Computed values

* Y5Ru2O12 (No. 12): HSE06 calculated Eg^dir 2.25 eV
* Na3CrH7 (No. 8): r2SCAN+SOC Cr orbital moment for magnetization along [1 0 0.26] -0.012 Bohr magnetons, m_orb(Cr) for M ∥ b -0.012 Bohr magnetons
* CuAuO2 (No. 194): r²SCAN absolute value of eQV_zz/h at the gold nucleus 313 MHz, highest Au NQR frequency 156 MHz
* stillwellite-type BaBAsO5, T = 300 K: r²SCAN four-phonon scattering as a percentage of all scattering of heat-carrying phonons 11, coherence contribution to lattice thermal conductivity in percent 23